DFT results

When Ti2MoSe2Te4 in P3m1 is calculated with HSE06 (remark: doubtful: it includes the strain energy of another functional's geometry), the ΔEf is -0.7 eV per atom.

When Nb2Sn in P63/mmc is calculated with LDA (VWN), the N(E) within ~0.2 eV of EF is 0.969 states/eV per atom.

When CaPdP in P63/mmc is calculated with MACE-MPA-0 (machine-learned potential), the bulk modulus K is 77 GPa.

We ran PBEsol on Co3Ni5 in P4/mmm and found that its net magnetic moment μ is 1.0 μ_B/atom.